First-principles data

formula, symmetry, system, method, remark, result
Fe2Si (diiron silicide), "P-3m1, trigonal", "substitutional osmium on the iron site (next to 8 Fe), 1 out of 24", r²SCAN, doubtful, lattice constant a 3.973 Å; lattice constant c 4.910 Å; mean distance from the doped site to its 8 nearest neighbours 2.518 Å; change in volume per atom 5.433 %
TaIr, Pmma, "Sb substituting for Ta (site 1 of 2), 1 in 12", r²SCAN, -, density of states within about 0.4 eV of the Fermi level 0.690 states/eV per atom
VHf4C5, "R-3m, rhombohedral", "neutral vacancy on the hafnium sublattice (site 1 of 2), 30-atom cell, μ_i = μ_i(pure element)", r²SCAN+SOC, doubtful: it includes the strain energy of another functional's geometry, defect formation energy 9.62 eV
Mg2GeSe4, "I-42m, tetragonal", "(101) surface, thickness t = 5.2 Å", HSE, -, surface energy 0.19 J/m2
Hf2PdP2, P63/mmc, "(11-20) surface, 7.8 Å film", HSE, -, calculated band gap 0.00 eV
Pt3Au, Pmmm, "(110) surface, 4.6 Å film", HSE, doubtful: it includes the strain energy of another functional's geometry, surface energy 1.46 J/m2
InMn4Hf, "F-43m, cubic", -, GGA-PBEsol, -, lattice constant a 6.848 Å
ZnRb2AsH, "P21/m, monoclinic", "substitutional gallium on the zinc site, 1 out of 6", r²SCAN+D3(BJ)-ATM, -, net spin moment of the cell 1 μB; largest spin moment on one atom 0.045 μB
Mo2SSe2Te, -, nanosheet, HSE12s, doubtful, ionization energy 5.31 eV
CrBO4, "I-4, tetragonal", "neutral vacancy on the chromium sublattice, 30-atom supercell", N12, -, net spin moment of the cell 3 μB; largest spin moment on one atom 0.741 μB
GaAg2SrSi, "I4mm, tetragonal", "(100) surface, thickness t = 6.7 Å", vdW-DF2, doubtful: it includes the strain energy of another functional's geometry, surface energy 0.76 J/m2
Cu2Ni5Co3, "P3m1, trigonal", "substitutional platinum on the nickel site (site 2 of 5), 20% Pt doping", vdW-DF-C09, -, density of states within about 0.4 eV of the Fermi level 1.077 states/eV per atom; spin polarisation near the Fermi level -63.47 %; net spin moment of the cell 7.928 μB; largest spin moment on one atom 1.738 μB